Computed values

With GGA-PBEsol, we obtain for BaPt2Cu2 [I4/mmm] a bulk modulus K of 105 GPa.

Calculations on RuTiAl [I4mm] with GGA-PBEsol yield a bulk modulus K of 175 GPa.

Calculations on Cu2MnGeSe3Te [Cm] with PET-OMat-S (machine-learned potential) yield a bulk modulus K of 54 GPa.

Calculations on KNaZn2P2 [P4mm] with DFT-LDA yield a bulk modulus K of 39 GPa.